At the HSE06 level, Hg2Zn5S7 (mercury zinc sulfide) (I-4m2, No. 119) shows a theoretical energy gap of 1.7 eV.
At the HSE06 level, intermetallic Sr5Ag (P4/mmm, No. 123) (ε_biax = +2% in the (100) plane, all other strains zero) shows a theoretical energy gap of 0.0 eV.
At the HSE06 level, Bi2 O2 Se3 Sr2 (C2/m, No. 12) shows a theoretical energy gap of 1.8 eV.
At the SOGGA level, Ag2 Cd1 Ge1 Se3 Te1 (Cm, No. 8) (-0.5% uniaxial deformation along [100]) shows a theoretical energy gap of 0.0 eV.